compound & symmetry & system & functional & remark & result \\
\hline
SnSTe & P6$_3$mc, No. 186 & -1% uniaxial strain along [1-100] & r²SCAN+D3(BJ) & - & near-Fermi-level density of states (DOS, window half-width ≈ 0.2 eV) 0.203 states/eV per atom; energy difference ΔE with respect to the unstrained lattice 0.501 meV/atom; uniaxial stress (tension positive) -0.532 GPa \\
MgCu$_4$In & F$\bar{4}$3m, No. 216 & - & WC & - & near-Fermi-level density of states (DOS, window half-width ≈ 0.2 eV) 0.440 states/eV per atom \\
Y$_3$PdAg$_2$ & P4/mmm, No. 123 & on the lattice of Y3PdZn2 & r2SCAN meta-GGA & - & near-Fermi-level density of states (DOS, window half-width ≈ 0.2 eV) 0.669 states/eV per atom \\
Sc$_2$ZrAuCu$_2$Al$_3$ & Amm2, No. 38 & - & r2SCAN meta-GGA & - & near-Fermi-level density of states (DOS, window half-width ≈ 0.2 eV) 0.612 states/eV per atom \\
VMo5 & Cmmm & - & HISS & doubtful: the k-mesh, or the interpolation on it, may be too coarse & near-Fermi-level density of states (DOS, window half-width ≈ 0.2 eV) 0.399 states/eV per atom \\
WPtNi & P4/nmm, No. 129 & - & HSE06 hybrid DFT & - & near-Fermi-level density of states (DOS, window half-width ≈ 0.2 eV) 0.417 states/eV per atom; degree of spin polarisation around E$_F$ -36.56 %; maximum atom-resolved spin moment 1.118 μB \\
TiTa$_2$Mo$_6$ & P$\bar{3}$1m, No. 162 & - & HSE06 hybrid DFT & - & near-Fermi-level density of states (DOS, window half-width ≈ 0.2 eV) 0.520 states/eV per atom \\
BaCdAu$_2$Zn & F222, No. 22 & - & DFT (PBEsol) & doubtful: it relaxed to a cell whose proportions differ from the given one's by over 8% & near-Fermi-level density of states (DOS, window half-width ≈ 0.2 eV) 0.426 states/eV per atom \\
ZrV$_3$C$_4$ & Pmm2, No. 25 & - & vdW-DF-C09 & - & near-Fermi-level density of states (DOS, window half-width ≈ 0.2 eV) 0.546 states/eV per atom \\
ScNb$_2$B$_4$ & Immm, No. 71 & - & r²SCAN+rVV10+SOC & - & near-Fermi-level density of states (DOS, window half-width ≈ 0.2 eV) 0.215 states/eV per atom \\
AgZnSn & F-43m & - & rev-vdW-DF2 & - & near-Fermi-level density of states (DOS, window half-width ≈ 0.2 eV) 0.353 states/eV per atom; average electron speed at the Fermi level 11.53 10⁵ m/s \\
FeRuRhGe & F-43m & - & r2SCAN meta-GGA & - & near-Fermi-level density of states (DOS, window half-width ≈ 0.2 eV) 0.544 states/eV per atom; average electron speed at the Fermi level 2.701 10⁵ m/s; degree of spin polarisation around E$_F$ -38.53 %; maximum atom-resolved spin moment 3.272 μB \\
TaRuIrAl & Pmmm, No. 47 & - & HSEsol & - & near-Fermi-level density of states (DOS, window half-width ≈ 0.2 eV) 0.342 states/eV per atom; average electron speed at the Fermi level 6.091 10⁵ m/s \\
Sc$_4$Ge$_2$Br$_3$Cl & Cm, No. 8 & - & rVV10 & - & near-Fermi-level density of states (DOS, window half-width ≈ 0.2 eV) 0.191 states/eV per atom \\
Rh$_3$CuIn$_4$ & P4/mmm, No. 123 & - & MS1 & - & near-Fermi-level density of states (DOS, window half-width ≈ 0.2 eV) 0.376 states/eV per atom \\
Ag5Pt & Pmmm & - & DFT (PBEsol) & - & near-Fermi-level density of states (DOS, window half-width ≈ 0.2 eV) 0.293 states/eV per atom; G$_{VRH}$ 41.33 GPa; isotropic Young's modulus in the Voigt–Reuss–Hill (VRH) scheme 113.0 GPa; Poisson's ratio (Voigt–Reuss–Hill average) 0.367; polycrystalline longitudinal elastic wave velocity v$_l$ 3.965 km/s; transverse wave speed c$_T$ in a polycrystalline solid 1.819 km/s \\
C15 TiCo$_2$ & - & +1% biaxial strain in the (110) plane & DFT (PBEsol) & - & near-Fermi-level density of states (DOS, window half-width ≈ 0.2 eV) 1.405 states/eV per atom; energy difference ΔE with respect to the unstrained lattice 3.270 meV/atom; avg. in-plane stress (+ = tension) 4.282 GPa \\
Ti$_3$NbAl$_2$C$_2$ & P3m1, No. 156 & - & r²SCAN+D3(BJ)-ATM+SOC & - & near-Fermi-level density of states (DOS, window half-width ≈ 0.2 eV) 0.345 states/eV per atom \\
Ti2CuB2 & Cmmm & - & TPSS & - & near-Fermi-level density of states (DOS, window half-width ≈ 0.2 eV) 0.412 states/eV per atom \\
ScCu$_4$Au & F$\bar{4}$3m, No. 216 & on the lattice of ScNi4Au & PBEsol+SOC & - & near-Fermi-level density of states (DOS, window half-width ≈ 0.2 eV) 0.515 states/eV per atom \\
HfTaAl$_4$ & F$\bar{4}$3m, No. 216 & on the lattice of HfZrAl4 & SCAN & - & near-Fermi-level density of states (DOS, window half-width ≈ 0.2 eV) 0.471 states/eV per atom \\
YRh$_3$B$_2$ & P6/mmm, No. 191 & - & HSE06 hybrid DFT & - & near-Fermi-level density of states (DOS, window half-width ≈ 0.2 eV) 0.336 states/eV per atom \\
RhPt$_5$ & Cmmm, No. 65 & - & rMGGAC & - & near-Fermi-level density of states (DOS, window half-width ≈ 0.2 eV) 1.761 states/eV per atom \\
Nb2TiMo4 & R3m & - & MS2 & - & near-Fermi-level density of states (DOS, window half-width ≈ 0.2 eV) 0.780 states/eV per atom \\
Hf4RuAlC2 & P-6m2 & - & vdW-DF3-opt2 & - & near-Fermi-level density of states (DOS, window half-width ≈ 0.2 eV) 0.539 states/eV per atom \\
YZn$_3$Ru$_2$ & Cmmm, No. 65 & - & EV93 & - & near-Fermi-level density of states (DOS, window half-width ≈ 0.2 eV) 0.694 states/eV per atom \\
Zr$_3$NbN$_4$ & Pm$\bar{3}$m, No. 221 & - & DFT (PBEsol) & - & near-Fermi-level density of states (DOS, window half-width ≈ 0.2 eV) 0.398 states/eV per atom; G$_{VRH}$ 159.5 GPa; isotropic Young's modulus in the Voigt–Reuss–Hill (VRH) scheme 402.9 GPa; C$_{11}$ 642.4 GPa; C$_{12}$ 104.2 GPa; C$_{44}$ 110.8 GPa \\
Ca$_2$IrAgC & P4/mmm, No. 123 & - & SOGGA & - & near-Fermi-level density of states (DOS, window half-width ≈ 0.2 eV) 0.371 states/eV per atom \\
B19 VPt & Pmma & - & optB88-vdW & - & near-Fermi-level density of states (DOS, window half-width ≈ 0.2 eV) 1.042 states/eV per atom; average electron speed at the Fermi level 3.161 10⁵ m/s \\
Au$_3$Ag$_2$In & P$\bar{6}$m2, No. 187 & - & HSE06 hybrid DFT & - & near-Fermi-level density of states (DOS, window half-width ≈ 0.2 eV) 0.226 states/eV per atom \\
Co$_3$In$_2$B$_2$ & Cmmm, No. 65 & - & DFT (PBEsol) & - & near-Fermi-level density of states (DOS, window half-width ≈ 0.2 eV) 0.640 states/eV per atom; degree of spin polarisation around E$_F$ -3.36 %; G$_{VRH}$ 62.76 GPa; isotropic Young's modulus in the Voigt–Reuss–Hill (VRH) scheme 168.0 GPa; maximum atom-resolved spin moment 0.118 μB; Poisson's ratio (Voigt–Reuss–Hill average) 0.339 \\
Cd$_3$GeN & Pm$\bar{3}$m, No. 221 & - & r2SCAN meta-GGA & - & near-Fermi-level density of states (DOS, window half-width ≈ 0.2 eV) 0.476 states/eV per atom \\